Calculated properties

Formula; Space group; Method; Result
Ga₃RhNb₂; P6₃/mmc; r²SCAN; "ε″ (interband, 0.5 eV) 51; ε″ (interband, 0.75 eV) 42; ε″ (interband, 1 eV) 41; ε″ (interband, 1.25 eV) 40; ε″ (interband, 1.5 eV) 29; ε″ (interband, 2 eV) 20"
RuRb₅O₄F₂; Amm2; r²SCAN; "fluorine 2p occupation number per atom 5.8; centroid of the occupied F 2p PDOS (E_VBM = 0) -4.87 eV"
MgMn2F6; R-3; r2SCAN+U; "DOS effective mass md* of the conduction band 0.37 m_e; conduction-band effective DOS at 300 K 5.6e+18 cm^-3; spacing of the two lowest conduction bands in the spin channel of the CBM 4.70 eV; energy separation to the opposite-spin conduction band minimum 0.81 eV; mh 29 m_e; hole DOS mass mdh 20 m_e"
molybdenum pentachloride (MoCl₅); P1̄; HSE06; calculated direct band gap 1.34 eV
Rh₄MnSr₂As₃; P4̄m2; r²SCAN; "C11 163 GPa; C12 94.2 GPa; C13 97.7 GPa; C33 176 GPa; C44 58.7 GPa; C66 51.9 GPa"
Cs2UI5Br; Cm; r2SCAN+U; "mh* along c 1.9 m_e; mh* (∥ b) 8.2 m_e; hole effective mass along a* 28 m_e"
Cs4K3NaCl8; R-3m; r2SCAN+rVV10; me* 0.45 m_e
IrRh₂CaC; P4/mmm; r²SCAN; B 197 GPa
LaVS3; Pnma; r²SCAN; "absolute value of the nuclear quadrupole coupling constant of vanadium 1.62 MHz; frequency of the uppermost V NQR line 0.316 MHz"
Tl2MgBr8; C2/c; r2SCAN+rVV10; "dNN(Tl–Br) 2.53 Å; dNN(Mg–Br) 2.67 Å"
BaPb2O2Te; P21/m; r2SCAN+rVV10; "DOS effective mass md* of the conduction band 1.8 m_e; conduction-band effective DOS at 300 K 6e+19 cm^-3; ΔE to next CB 0.28 eV; mh 0.89 m_e; hole DOS mass mdh 3.9 m_e; hole effective density of states (Nv) at 300 K 1.9e+20 cm^-3"
CoY₃La₂; P1̄; r²SCAN; "orbital-resolved DOS at EF for La 5d (eV⁻¹ per La atom) 0.96; orbital-resolved DOS at EF for La 4f (eV⁻¹ per La atom) 0.098; orbital-resolved DOS at EF for Y 4d (eV⁻¹ per Y atom) 0.72; orbital-resolved DOS at EF for Co 3d (eV⁻¹ per Co atom) 0.42"
TiZr₄SiSb₂; I4/mcm; r²SCAN; "C11 232 GPa; C12 93.1 GPa; C13 68.6 GPa; C33 220 GPa; C44 50.5 GPa; C66 91.7 GPa"
CuAgSe₃; C2/c; r²SCAN; "Vzz at the Cu nucleus -2.81 ×10²¹ V/m²; quadrupole asymmetry parameter for copper 0.72; absolute value of the nuclear quadrupole coupling constant of copper 14.9 MHz; frequency of the uppermost Cu NQR line 8.09 MHz"
calcium orthoplumbate (Ca₂PbO₄); Pbam; r²SCAN; "avg. Bader charge (Ca) 1.58 e; avg. Bader charge (Pb) 2.05 e; avg. Bader charge (O) -1.30 e"
Pd4InSe8; F-43m; r²SCAN; "Drude plasma energy ħΩ_p 2.91 eV; square root of the mean-square Fermi velocity 3.44 ×10⁵ m/s; figure of merit ρ0λ 21.3 ×10⁻¹⁶ Ω m²"
RuAsP; Pmn2₁; r²SCAN; "me* along c 0.48 m_e; me* along a 0.69 m_e; b-axis electron effective mass 1.9 m_e"
Ca2MgRh3; P63/mmc; r²SCAN; "intensity reflection coefficient at 450 nm 53 %; intensity reflection coefficient at 550 nm 61 %; intensity reflection coefficient at 633 nm 62 %; intensity reflection coefficient at 650 nm 62 %"
simonite HgTlAs₃S₆; -; r²SCAN; "average Bader volume per Tl atom 32.4 Å³; average Bader volume per Hg atom 23.3 Å³; average Bader volume per As atom 21.2 Å³; average Bader volume per S atom 27.8 Å³"
SrAg2Zn10; Fmmm; r²SCAN; "ε1 at 633 nm -20; ε2 at 633 nm 19"
Y4Pt3Zn; Imm2; r²SCAN; "orbital-resolved DOS at EF for Y 4d (eV⁻¹ per Y atom) 0.86; orbital-resolved DOS at EF for Pt 5d (eV⁻¹ per Pt atom) 0.12; orbital-resolved DOS at EF for Zn 3d (eV⁻¹ per Zn atom) 0.014"
AuBa₈Ge₂; C2/m; r²SCAN; "dNN(Ba–Ge) 3.32 Å; dNN(Ba–Au) 3.37 Å"
La₂GeSi; Amm2; r²SCAN; "Drude plasma energy ħΩ_p 2.82 eV; square root of the mean-square Fermi velocity 4.00 ×10⁵ m/s; figure of merit ρ0λ 25.5 ×10⁻¹⁶ Ω m²; ωp,min 1.84 eV; maximum plasma frequency 3.89 eV; best-axis ρλ 13.9 ×10⁻¹⁶ Ω m²"
Ge₂PoO₆; P3̄1m; r2SCAN shifted to the HSE06 gap with spin–orbit coupling; "refractive index perpendicular to the c axis at 589 nm 2.44; RI at 589 nm (along c) 2.50"
VMg₃O₄; Cmmm; r2SCAN+U; "vanadium 3d occupation number per atom 3.6; centroid of the occupied V 3d PDOS (E_VBM = 0) -1.23 eV; oxygen 2p occupation number per atom 5.4; centroid of the occupied O 2p PDOS (E_VBM = 0) -5.08 eV"
CoNiPd4; Cmmm; r²SCAN; "on-site magnetic moment m_Co 2.26 μ_B; on-site magnetic moment m_Ni 1.06 μ_B"
Ag₃GeF₇; Cm; r²SCAN; "DOS effective mass md* of the conduction band 0.59 m_e; conduction-band effective DOS at 300 K 1.1e+19 cm^-3; ΔE to next CB 4.02 eV; mh 5.0 m_e; hole DOS mass mdh 6.2 m_e; hole effective density of states (Nv) at 300 K 3.9e+20 cm^-3"
GaPdYb; Pnma; r²SCAN; "shear modulus μ 23.3 GPa; modulus of elasticity 64.3 GPa; Poisson's ratio ν 0.38; theoretical density 9.97 g/cm³; B 86.8 GPa; A^U 0.93"
Ba2Sr3Au4; P21/c; r²SCAN; "Drude plasma energy ħΩ_p 2.04 eV; square root of the mean-square Fermi velocity 2.97 ×10⁵ m/s; figure of merit ρ0λ 37.4 ×10⁻¹⁶ Ω m²; ωp,min 1.87 eV; maximum plasma frequency 2.16 eV; best-axis ρλ 34.0 ×10⁻¹⁶ Ω m²"
CaBiAuSe3; P21/m; r2SCAN+rVV10; volume 24.4 Å^3/atom
Sn₈InLa₂; P4/mmm; r²SCAN; "dNN(In–Sn) 3.24 Å; closest Sn–Sn contact distance 3.29 Å; dNN(La–Sn) 3.31 Å"
Fe₅Mn₂; P1̄; r²SCAN; "avg. Bader charge (Mn) 0.29 e; avg. Bader charge (Fe) -0.12 e"